Simulation summary

When Sr₂Ag₉Ga₈ (R3̄m, No. 166) is calculated with r2SCAN, the cell volume per atom is 19 A^3/atom. When Zn3H2Cl4 (Fdd2) is calculated with r2SCAN, the cell volume per atom is 25 A^3/atom. We ran r2SCAN on RbNiSnO4 (P21/m) and found that its cell volume per atom is 15 A^3/atom. When B₅PSe₂S₂ (P3m1, No. 156) is calculated with r²SCAN+rVV10, the cell volume per atom is 14 A^3/atom. When BeB₂ (beryllium diboride) (P6₃mc, No. 186) is calculated with r2SCAN, the cell volume per atom is 8 A^3/atom. We ran r²SCAN+rVV10 on Rb₂Mn₃S₄ (Ibam, No. 72) and found that its cell volume per atom is 24 A^3/atom. When SnSb3 (P-4m2) is calculated with r2SCAN, the cell volume per atom is 29 A^3/atom. When NbVC₂ (R3̄m, No. 166) is calculated with PBE, the cell volume per atom is 10 A^3/atom.